Simulation summary

At the r²SCAN on HSE06 geometries level, an Al–Lu defect pair (Al_Hf–Lu_Hf) in baddeleyite-type hafnium(IV) oxide (charge -1, spin 1/2, about C1 symmetry, nucleus: O with 3 Hf at 2.10 to 2.15 Å and 1 O at 2.18 Å, 2.18 Å from the atom with the most spin) (remark: this charge is never the stable one; in a test radical the isotropic part was over 25% off the all-electron value) shows a Fermi contact hyperfine coupling a_iso of ¹⁷O of -87.2 MHz and an axial component of the ¹⁷O hyperfine tensor, (A∥ − A_iso)/2 of -66.9 MHz. According to DD-PBE0 on HSE06 geometries, a C–F defect pair (C_O–F_O) in baddeleyite (zirconium(IV) oxide) (charge 0, spin 1/2, on the O site with 4 Zr at a mean 2.21 Å and the O site with 3 Zr at a mean 2.09 Å, about C1 symmetry, nucleus: O with 4 Zr at 2.14 to 2.30 Å, 2.75 Å from the atom with the most spin) (remark: this charge is never the stable one) has a Fermi contact hyperfine coupling a_iso of ¹⁷O of -12.1 MHz, an axial component of the ¹⁷O hyperfine tensor, (A∥ − A_iso)/2 of -5.86 MHz and a net unpaired spin inside the atomic Voronoi polyhedron of 0.038 electrons. At the PBEsol on HSE06 geometries level, an Y–O defect pair (Y_Al–O_i) in α-aluminum(III) oxide (space group R-3c) (charge +1, spin 1/2, about C1 symmetry, nucleus: O with 1 O at 1.32 Å, 1 Al at 1.79 Å and 1 Y at 2.45 Å, part of the defect and with the most spin) shows a Fermi contact hyperfine coupling a_iso of ¹⁷O of -16.2 MHz, an axial component of the ¹⁷O hyperfine tensor, (A∥ − A_iso)/2 of -72.5 MHz, a ¹⁷O quadrupole coupling constant of 13.3 MHz and a net unpaired spin inside the atomic Voronoi polyhedron of 0.401 electrons.